First-principles data

Task: estimate the r2SCAN+rVV10//rev-vdW-DF2 result for AlH3 on Cu(111) (remark: the same calculation in rev-vdW-DF2 missed its lab check on binding energies; some starts fell apart, so it may be short-lived).
Answer: ΔG of adsorption at 200 °C and a pressure of 10 Pa, harmonic adsorbate model -1.06 eV, ΔG of adsorption at 300 °C and a pressure of 10 Pa, harmonic adsorbate model -0.83 eV and ΔG of adsorption at 400 °C and a pressure of 10 Pa, harmonic adsorbate model -0.59 eV

Q: What does r2SCAN give for B-doped wurtzite AlN with B on 8.33% of cation sites, confined to alternate (0001) planes (Al44B4N48 cell at zero stress, uniform ferroelectric switching through the h-BN-like structure) (remark: not checked against measurements)?
A: The ferroelectric switching energy barrier is 270.7 meV per formula unit and the energy of the switched state relative to the initial state, with the dopant sites unchanged is 0.0 meV per formula unit.